Simulation summary

Crystal	Space group	System	Functional	Remark	Result
Zn₁₀Ti₅Zr₃Hf₂	I4mm	-	BEEF-vdW	-	density of states within about 0.4 eV of the Fermi level 0.661 states/eV per atom
Al₈La₃Sr	Cm	neutral Laᵢ center, 36-site supercell	DFT-r2SCAN	-	largest shift of a host atom 0.790 Å
Zn₃Sr	R3̄m	-	DFT-r2SCAN	-	lattice constant a 4.333 Å; lattice constant c 16.62 Å; density 5.230 g/cm³; mean distance to the nearest neighbour 2.718 Å; shortest distance between two atoms 2.545 Å
VRb₂F₄	I4/mmm	-	DFT-r2SCAN	-	largest spin moment on one atom 2.413 μB
MnInI₃	-	thin film exposing the (110) face, film thickness ~8 Å, plane indexed on the ordered lattice	TASK	not the ground state	largest spin moment on one atom 4.535 μB
AlRh₄Ca₂Si₃	C222	As_{Si} center (4-fold site), substituted fraction x = 1/9	MS-PBEl	-	density of states within about 0.4 eV of the Fermi level 0.416 states/eV per atom
Cu₃La₃Mg₃As₂P₄	Cm	-	DFT-PBEsol	doubtful	electron effective mass 0.45 m_e
Sn₂MgO₃	Pmmn	2D sheet, layer number N = 1	PET-OMAD-S+D3(BJ) (machine-learned potential)	-	cleavage energy 0.64 J/m2